At the PBEsol on HSE06 geometries level, a Li<sub>Zr</sub> center in monoclinic O<sub>2</sub>Zr (charge -2, spin 1/2, about C1 symmetry, nucleus: Zr with 7 O at 2.05 to 2.25 Å, 2.23 Å from the atom with the most spin) (remark: this charge is never the stable one; the isotropic part lacks core polarization) shows an axial hyperfine parameter b of ⁹¹Zr (defined by A∥ = a + 2b) of 0.35 MHz. At the hybrid DFT (HSE06) level, a P<sub>Si</sub> center in zircon (O<sub>4</sub>SiZr) (charge -2, spin 1/2, about C1 symmetry, nucleus: Zr with 8 O at 2.10 to 2.34 Å, 3.1 Å from the atom with the most spin) (remark: this charge is never the stable one; the isotropic part lacks core polarization) shows an axial hyperfine parameter b of ⁹¹Zr (defined by A∥ = a + 2b) of -1.24 MHz. According to DD-PBE0 on HSE06 geometries, Al on Zr's site next to N on O's site in HfZrO4 (Pc) (polar orthorhombic phase, Hf and Zr in alternate (001) planes, charge +1, spin 1/2, on the O site with 1 Hf and 2 Zr at a mean 2.11 Å, about C1 symmetry, nucleus: Zr with 7 O at 2.09 to 2.31 Å, 3.13 Å from the atom with the most spin) (remark: the isotropic part lacks core polarization) has an axial hyperfine parameter b of ⁹¹Zr (defined by A∥ = a + 2b) of -2.44 MHz.